[PET-OMAD-S (machine-learned potential)] Mg2Hg4Se5S (Cm): Hill-averaged shear modulus G_H = 12.85 GPa, modulus of elasticity (Hill average) = 35.48 GPa, largest normal-mode wavenumber at the simulation cell's Brillouin-zone center = 331.9 cm⁻¹, ΔH_mix relative to MgHg2S3 (Cmc21) and MgHg2Se3 (Cmc21) = -4.213 meV/atom, ν_H = 0.381, polycrystalline longitudinal sound velocity = 3.202 km/s
[HSE] NbInTlCsTe4 (I222, no. 23): theoretical minimum direct band gap = 1.823 eV
[rev-vdW-DF2] cinnabar (HgS) (P3221): energy difference ΔE with respect to the zincblende phase = -27.89 meV/atom
[EAM (force field)] TaW3Mo4 intermetallic (Pmmm, no. 47), biaxial ε_∥ = -0.75%, (100) plane (remark: without LO-TO splitting): maximum zone-center phonon frequency (no LO-TO splitting) = 268 cm⁻¹
[OFR2] barium scandium tin oxide Ba2ScSnO6 (Fm-3m, no. 225): density of states within about 0.2 eV of the Fermi energy = 0.790 states/eV per atom
[r²SCAN] CoCu2In intermetallic (P4/mmm, no. 123) (remark: doubtful: the run may have ended in a false, metastable or unconverged electronic or spin state): mass density = 9.471 g/cc, average nearest-neighbour interatomic distance = 2.599 Å, unit-cell edge length a = 3.676 Å, c = 3.903 Å, average nearest-neighbor distance at the 12-coordinate Co site = 2.654 Å
[r²SCAN] WNi6Sn intermetallic (P4/mmm, no. 123): density of states within about 0.2 eV of the Fermi energy = 0.908 states/eV per atom
[SevenNet-l3i5 (machine-learned potential)] PtAl4 intermetallic (R-3m, no. 166): enthalpy of formation = -0.31 eV per atom